| Crystal | Symmetry | Case | Method | Remark | Result |
|---|---|---|---|---|---|
| rutile germanium oxide | - | F-for-O substitution next to a N-for-O substitution, charge 0, atom: F with 3 Ge at 1.97 to 2.08 Å and 1 N at 2.49 Å, part of the defect | r²SCAN ΔSCF | such values missed their lab check, which had only other elements | F 1s BE shift referenced to the fluorine-on-oxygen defect with charge +1 -0.74 eV; initial-state term of ΔEB(F 1s) (reference: F on the O site, defect charge +1) -0.74 eV; F 1s XPS shift due to final-state effects (referenced to fluorine substituting for oxygen in the +1 charge state) 0.00 eV |
| bare Mo(110) surface | - | F atom (in F3W; bonded to W) of the adsorbed product of the step WF4* → WF3* + F* (earlier: WF6 dissociates at its bond to F, then the fragment gives F to the face), adsorbate coverage of 0.89 per nm² | RPBE ΔSCF on r²SCAN+rVV10 geometries | not checked against measurements; the product may have lower forms | ΔBE(F 1s) vs. F bonded to W in WF6(g) (adsorbate-free surface work function Φ added) -5.22 eV |
| bare TiN(100) | - | F atom (bonded to Ti of the surface; one of 2 alike) of reacted octafluorocyclobutane (split into C4F6 (on Ti) and 2 × F (on Ti)), coverage 0.86 per nm² | PBEsol ΔSCF on r²SCAN+rVV10 geometries | not checked against measurements; other products may be lower | ΔBE(F 1s) vs. F bonded to C in C4F8(g) (adsorbate-free surface work function Φ added) -7.85 eV |
| α-germanium | - | F interstitial defect next to a F interstitial defect, at the measured lattice, charge 0, atom: F with 2 Ge at 1.94 to 2.15 Å and 1 F at 2.31 Å, part of the defect | HSE06 ΔSCF on r²SCAN geometries | such values missed their lab check, which had only other elements; one k-point can split like atoms by about 0.3 eV | F 1s binding energy minus that of interstitial fluorine in charge state -1 2.31 eV |
| bare (110) face of RuAl | - | F atom (bonded to Al and Ru of the surface) of reacted WF6 (split into F4W (on Al and Ru) and 2 × F (on Al and Ru)), adsorbate coverage of 1.00 per nm² | RPBE ΔSCF on r²SCAN+rVV10 geometries | not checked against measurements; other products may be lower | ΔBE(F 1s) vs. F bonded to W in WF6(g) (adsorbate-free surface work function Φ added) -4.41 eV |
| amorphous Si3N4 slab terminated by NH2 (4.3 nm⁻²) and NH (4.3 nm⁻²) | - | F atom (in C2F3O2; bonded to C; one of 3 alike) of reacted CF3COOH (split into C2F3O2 (on Si) and H (on N)), adsorbate coverage of 0.86 per nm² | HSE06 ΔSCF on r²SCAN+rVV10 geometries | not checked against measurements; one small patch, and a learned potential made the glass; the surface is metastable, as it has a lower form; other products may be lower | F 1s XPS chemical shift referenced to the F atom bonded to C in the free CF3COOH molecule -1.68 eV |
| Ru(0001), with a quarter layer of O in hcp hollows (2×2) | - | F atom (in F3S; bonded to S; one of 3 alike) of reacted SF4 (split into F3S (on Ru) and F (on Ru)), coverage 0.99 per nm² | PBEsol ΔSCF on r²SCAN+rVV10 geometries | not checked against measurements; other products may be lower | ΔEB(F 1s) vs. the mean for inequivalent S-bound F in SF4(g) after adding the work function Φ of the adsorbate-free surface -2.55 eV |
| bare (10-10) face of AlN | - | F atom (in F3S; bonded to S; one of 3 alike) of reacted SF6 (split into F3S (on N) and 3 × F (on Al)), adsorbate coverage of 1.08 per nm² | HSE06 ΔSCF on r²SCAN+rVV10 geometries | not checked against measurements; other products may be lower; less sure, as electrons probably drifted into a level that the hole pulls down | F 1s XPS chemical shift referenced to the F atom bonded to S in the free SF6 molecule -0.55 eV |
| hydrogen-passivated Si0.5Ge0.5(100)-2×1 surface (one H on each dimer atom) | - | F atom (bonded to Si of the surface; F-surface Si 1.62 Å; one of 2 alike) of reacted ClF3 (split into Cl (on Si) and 3 × F (on Si)), adsorbate coverage of 0.82 per nm² | r²SCAN ΔSCF on r²SCAN+rVV10 geometries | not checked against measurements; one random arrangement of the alloy; other products may be lower | ΔEB(F 1s) vs. the mean for inequivalent Cl-bound F in ClF3(g) -2.97 eV; initial-state part of the F 1s shift (relative to F bonded to Cl in gaseous ClF3, the mean over its unlike such atoms) -1.45 eV; final-state (screening) part of the F 1s shift (relative to F bonded to Cl in gaseous ClF3, the mean over its unlike such atoms) -1.52 eV |
| bare α-Al2O3(0001) | - | F atom (in C2F3O2; bonded to C, and to Al of the surface) of reacted CF3COOH (split into C2F3O2 (on Al) and H (on O)), coverage 0.73 per nm² | PBEsol ΔSCF on r²SCAN+rVV10 geometries | not checked against measurements; other products may be lower | F 1s XPS chemical shift referenced to the F atom bonded to C in the free CF3COOH molecule -0.95 eV |
| hydroxylated (-111) surface of monoclinic HfO2 with 2.3 terminal and 2.3 bridging OH groups per nm² | - | F atom (bonded to Hf of the surface; accepting an H bond from O; one of 2 alike) of reacted F2 (split into 2 × F (on Hf)), adsorbate coverage of 0.76 per nm² | r²SCAN ΔSCF on r²SCAN+rVV10 geometries | not checked against measurements; other products may be lower | F 1s BE shift (reference: F attached to F in F2 vapor) -7.56 eV; initial-state part of the F 1s XPS chemical shift relative to fluorine bonded to one neighboring fluorine in F2 vapor -4.68 eV; screening contribution to the F 1s binding energy shift vs. F bonded to F in gaseous F2 -2.88 eV |
| bare Ir(111) surface | - | F atom (bonded to Ir of the surface) of the adsorbed product of the step MoF6 → MoF5* + F*, adsorbate coverage of 0.98 per nm² | RPBE ΔSCF on r²SCAN+rVV10 geometries | not checked against measurements; the product may have lower forms | ΔBE(F 1s) vs. F bonded to Mo in MoF6(g) (adsorbate-free surface work function Φ added) -5.69 eV |
| (101)-oriented α-cristobalite SiO2 with a single-silanol surface concentration of 4.9 × 10¹⁴ cm⁻² | - | F atom (in CF2; bonded to C; one of 2 alike) of reacted CF2 (turned into CHF2O (with OH from the slab, on Si)), adsorbate coverage of 0.61 per nm² | r²SCAN ΔSCF on r²SCAN+rVV10 geometries | not checked against measurements; other products may be lower | F 1s XPS chemical shift referenced to the F atom bonded to C in the free CF2 molecule -3.04 eV; ΔBE_initial(F 1s) vs. F bonded to C in CF2(g) -1.71 eV; final-state term of ΔBE(F 1s) vs. gas-phase CF2 (reference F bonded to C) -1.33 eV |
| bare W(110) surface | - | F atom (bonded to 2 W of the surface; one of 2 alike) of reacted F2 (split into 2 × F (on W)), adsorbate coverage of 0.88 per nm² | RPBE ΔSCF on r²SCAN+rVV10 geometries | not checked against measurements; other products may be lower | ΔEB(F 1s) vs. F bonded to F in F2(g), Φ of the adsorbate-free surface added -7.61 eV |
| CaF2 | Fm-3m | interstitial H, charge -1, atom: F with 4 Ca at 2.25 to 2.34 Å, 2.5 Å from the defect | r²SCAN ΔSCF | such values missed their lab check, which had only other elements | ΔBE(F 1s) vs. defect-free bulk -0.63 eV; F 1s BE shift due to initial-state effects, relative to the perfect lattice -0.55 eV; core-hole screening component of the fluorine 1s XPS chemical shift vs. the defect-free crystal -0.08 eV |
| (111) face of silicon whose topmost atoms each carry a single hydrogen atom | - | F atom (bonded to Si of the surface; one of 2 alike) of reacted ClF3 (split into ClF (with no bond to the surface) and 2 × F (on Si)), adsorbate coverage of 0.87 per nm² | HSE06 ΔSCF on r²SCAN+rVV10 geometries | not checked against measurements; other products may be lower | ΔEB(F 1s) vs. the mean for inequivalent Cl-bound F in ClF3(g) -3.10 eV |
| bare (-111) surface of monoclinic ZrO2 | - | F atom (bonded to 3 Zr of the surface) of reacted F2 (split into 2 × F (on Zr)), adsorbate coverage of 0.75 per nm² | r²SCAN ΔSCF on r²SCAN+rVV10 geometries | not checked against measurements; other products may be lower | F 1s BE shift (reference: F attached to F in F2 vapor) -6.40 eV; initial-state part of the F 1s XPS chemical shift relative to fluorine bonded to one neighboring fluorine in F2 vapor -3.25 eV; screening contribution to the F 1s binding energy shift vs. F bonded to F in gaseous F2 -3.15 eV |
| bare Rh(111) | - | F atom (bonded to C; one of 3 alike) of intact adsorbed CF3COOH, coverage 1.01 per nm² | PBEsol ΔSCF on r²SCAN+rVV10 geometries | not checked against measurements | ΔBE(F 1s) vs. F bonded to C in CF3COOH(g) (adsorbate-free surface work function Φ added) -2.32 eV |
| uncovered, distorted (100) face of TaN in its cubic phase | - | F atom (in C4F6; bonded to C; F-C 1.34 Å; one of 2 alike) of reacted octafluorocyclobutane (split into C4F6 (on Ta) and 2 × F (on Ta)), adsorbate coverage of 0.65 per nm² | PBEsol ΔSCF on r²SCAN+rVV10 geometries | not checked against measurements; the thin slab distorts; the surface is metastable, as it has a lower form; the slab is probably too thin, so it may be 0.4 eV off; other products may be lower | ΔBE(F 1s) vs. F bonded to C in C4F8(g) (adsorbate-free surface work function Φ added) -2.57 eV |
| sinoite (disilicon dinitride oxide) | - | F-for-O substitution next to an O vacancy defect, charge -1, atom: F with 1 Si at 1.77 Å, part of the defect | r²SCAN ΔSCF | such values missed their lab check, which had only other elements | F 1s BE shift referenced to the fluorine-on-oxygen defect with charge +1 -5.85 eV; initial-state term of ΔEB(F 1s) (reference: F on the O site, defect charge +1) -5.43 eV; F 1s XPS shift due to final-state effects (referenced to fluorine substituting for oxygen in the +1 charge state) -0.42 eV |
| bare Co(0001) surface | - | F atom (in F4S; bonded to S; F-S 1.62 Å) of reacted SF6 (split into F4S (on Co) and 2 × F (on Co)), adsorbate coverage of 1.19 per nm² | r²SCAN ΔSCF on r²SCAN+rVV10 geometries | not checked against measurements; other products may be lower | ΔBE(F 1s) vs. F bonded to S in SF6(g) (adsorbate-free surface work function Φ added) -3.35 eV; F 1s CLS in the initial-state approximation, relative to F bonded to S in gas-phase SF6, after addition of the adsorbate-free slab's work function -0.28 eV; final-state contribution to the F 1s core-level shift relative to F bonded to S in gas-phase SF6, with the work function of the adsorbate-free surface added -3.07 eV |
| bixbyite indium sesquioxide | - | F-for-O substitution next to a Ga-for-In substitution, charge +1, on the In site with 6 O at 2.13 to 2.23 Å, atom: F with 3 In at 2.18 to 2.28 Å, 1 Ga at 2.66 Å and 4 O at 2.71 to 2.80 Å, part of the defect | HSE06 ΔSCF on r²SCAN geometries | such values missed their lab check, which had only other elements | F 1s BE shift referenced to the fluorine-on-oxygen defect with charge +1 -0.23 eV |
| hydroxylated anatase TiO2(001) surface (4.7 terminal OH/nm²) | - | F atom (bonded to 2 Ti of the surface) of reacted MoF6 (split into F5MoO (with O from the slab, on Ti) and F (on Ti)), adsorbate coverage of 0.78 per nm² | HSE06 ΔSCF on r²SCAN+rVV10 geometries | not checked against measurements; the real surface's full reconstruction is left out; other products may be lower | F 1s XPS chemical shift referenced to the F atom bonded to Mo in the free MoF6 molecule -2.77 eV |
| bare Cu(111) surface | - | F atom (in FN; bonded to N) of reacted NF3 (split into FN (on Cu) and 2 × F (on Cu)), adsorbate coverage of 1.14 per nm² | r²SCAN ΔSCF on r²SCAN+rVV10 geometries | not checked against measurements; other products may be lower | ΔBE(F 1s) vs. F bonded to N in NF3(g) (adsorbate-free surface work function Φ added) -5.78 eV; F 1s CLS in the initial-state approximation, relative to F bonded to N in gas-phase NF3, after addition of the adsorbate-free slab's work function -1.77 eV; final-state contribution to the F 1s core-level shift relative to F bonded to N in gas-phase NF3, with the work function of the adsorbate-free surface added -4.01 eV |
| ordered Hf0.5Zr0.5O2 | No. 7 | F-for-O substitution next to a H interstitial defect, polar orthorhombic phase, Hf and Zr in alternate (001) planes, charge -2, on the O site with 2 Zr at 2.04 to 2.16 Å and 1 Hf at 2.13 Å, atom: F with 1 Hf at 2.18 Å, 2 Zr at 2.24 to 2.33 Å and 5 O at 2.52 to 2.72 Å, part of the defect | r²SCAN ΔSCF | such values missed their lab check, which had only other elements | F 1s BE shift referenced to the fluorine-on-oxygen defect with charge +1 -0.85 eV; initial-state term of ΔEB(F 1s) (reference: F on the O site, defect charge +1) -0.77 eV; F 1s XPS shift due to final-state effects (referenced to fluorine substituting for oxygen in the +1 charge state) -0.08 eV |
| clean NiSi(010) surface (indexed in Pnma with b as the shortest axis) | - | F atom (in C4F6, which has no bond to the surface; bonded to C; F-C 1.34 Å; one of 4 alike) of reacted octafluorocyclobutane (split into C4F6 (with no bond to the surface) and 2 × F (on Si)), adsorbate coverage of 0.89 per nm² | RPBE ΔSCF on r²SCAN+rVV10 geometries | not checked against measurements; the thin slab distorts; the surface is metastable, as it has a lower form; other products may be lower; a charge-transfer final state, so the main line may lie higher | ΔBE(F 1s) vs. F bonded to C in C4F8(g) (adsorbate-free surface work function Φ added) -2.08 eV |
| clean C54 TiSi2(001) surface | - | F atom (bonded to B, and to Ti of the surface; one of 2 alike) of intact adsorbed BF3, adsorbate coverage of 0.64 per nm² | r²SCAN ΔSCF on r²SCAN+rVV10 geometries | not checked against measurements; the thin slab distorts; the surface is metastable, as it has a lower form | ΔBE(F 1s) vs. F bonded to B in BF3(g) (adsorbate-free surface work function Φ added) -4.87 eV; F 1s CLS in the initial-state approximation, relative to F bonded to B in gas-phase BF3, after addition of the adsorbate-free slab's work function -1.07 eV; final-state contribution to the F 1s core-level shift relative to F bonded to B in gas-phase BF3, with the work function of the adsorbate-free surface added -3.80 eV |
| CoSi2(111) without adsorbates, its outer trilayer consisting of one Co plane between two Si planes | - | F atom (bonded to Si; one of 2 alike) of intact adsorbed SiF2, adsorbate coverage of 0.91 per nm² | RPBE ΔSCF on r²SCAN+rVV10 geometries | not checked against measurements | ΔBE(F 1s) vs. F bonded to Si in SiF2(g) (adsorbate-free surface work function Φ added) -2.39 eV |
| am-InGaZnO4 with a surface OH concentration of 6.9 per nm² | - | F atom (bonded to Ga of the surface; accepting an H bond from O) of reacted NF3 (split into FNO (with O from the slab, with no bond to the surface), F (on Ga and Zn) and F (on Ga)), adsorbate coverage of 0.86 per nm² | PBEsol ΔSCF on r²SCAN+rVV10 geometries | not checked against measurements; one small patch, and a learned potential made the glass; the surface is metastable, as it has a lower form; other products may be lower | F 1s XPS chemical shift referenced to the F atom bonded to N in the free NF3 molecule -5.64 eV |
| bare (110) face of NiAl | - | F atom (bonded to W; F-W 1.85 Å) of intact adsorbed WF6, adsorbate coverage of 1.08 per nm² | PBEsol ΔSCF on r²SCAN+rVV10 geometries | not checked against measurements; partly dissociated, with a bond stretched by over 18%; may be in another magnetic state; at best metastable, as a reacted form is lower | ΔBE(F 1s) vs. F bonded to W in WF6(g) (adsorbate-free surface work function Φ added) -3.95 eV |
| 2H-MoS2 | P63/mmc | F on S's site next to O on S's site, 2H polytype, at the measured lattice, charge +1, atom: F with 3 Mo at 2.21 to 2.22 Å and 1 O at 2.38 Å, part of the defect | HSE06 ΔSCF on r²SCAN geometries | such values missed their lab check, which had only other elements | F 1s BE shift referenced to the fluorine-on-sulfur defect with charge -1 2.56 eV |